Calculated properties

r2SCAN run on TaSiAs in Pnma, interstitial H (remark: in a cell of 24 atoms) finished: binding energy for single-H insertion = -1.49 eV, relaxation volume of one H interstitial = 3.8 Å³
r2SCAN run on orthorhombic BeAl₂SiO₆ in Pnma, hydrogen in an interstitial position (Hᵢ) finished: binding energy for single-H insertion = -3.92 eV, relaxation volume of one H interstitial = 3.0 Å³, change in total magnetic moment of the cell on adding one H atom = 1 Bohr magnetons
r2SCAN run on cubic CoNi₃Si₈ in Pm3̄m, hydrogen in an interstitial position (Hᵢ) (remark: in a cell of 12 atoms) finished: binding energy for single-H insertion = -1.55 eV, relaxation volume of one H interstitial = 4.4 Å³
r2SCAN run on Ti2V3C4 in C2/m, interstitial H finished: binding energy for single-H insertion = 0.54 eV, relaxation volume of one H interstitial = 0.3 Å³, change in total magnetic moment of the cell on adding one H atom = 0.00 Bohr magnetons
r2SCAN run on MgHfAs2 in I41/amd, interstitial H finished: binding energy for single-H insertion = -1.07 eV, relaxation volume of one H interstitial = 1.4 Å³, change in total magnetic moment of the cell on adding one H atom = 0.00 Bohr magnetons
SCAN run on orthorhombic ThMn₂SiC in Cmcm, hydrogen in an interstitial position (Hᵢ) (remark: in a cell of 20 atoms) finished: binding energy for single-H insertion = -0.34 eV, relaxation volume of one H interstitial = 1.0 Å³
r2SCAN run on orthorhombic Mg₄In₂N in Cmmm, hydrogen in an interstitial position (Hᵢ) finished: binding energy for single-H insertion = -0.53 eV, relaxation volume of one H interstitial = 2.7 Å³, change in total magnetic moment of the cell on adding one H atom = 0.00 Bohr magnetons
r2SCAN run on Mn5GeB2 in I4/mcm, interstitial H (remark: in a cell of 16 atoms) finished: binding energy for single-H insertion = 0.14 eV, relaxation volume of one H interstitial = -0.1 Å³
r2SCAN run on cubic MgNi₂O₃ in Fm3̄m, hydrogen in an interstitial position (Hᵢ) finished: binding energy for single-H insertion = -2.10 eV, relaxation volume of one H interstitial = 5.1 Å³, change in total magnetic moment of the cell on adding one H atom = 1 Bohr magnetons
r2SCAN run on tetragonal Cr₁₇FeSi₃₆ in P4/mmm, hydrogen in an interstitial position (Hᵢ) finished: binding energy for single-H insertion = -1.41 eV, relaxation volume of one H interstitial = 3.9 Å³, change in total magnetic moment of the cell on adding one H atom = 0.42 Bohr magnetons
r2SCAN run on B19 WIr in Pmma, interstitial H finished: binding energy for single-H insertion = -0.26 eV, relaxation volume of one H interstitial = 1.8 Å³, change in total magnetic moment of the cell on adding one H atom = 0.00 Bohr magnetons
r2SCAN run on cubic Zr₆Ta₂C₇ in Fm3̄m, hydrogen in an interstitial position (Hᵢ) finished: binding energy for single-H insertion = 0.82 eV, relaxation volume of one H interstitial = 0.1 Å³, change in total magnetic moment of the cell on adding one H atom = 0.00 Bohr magnetons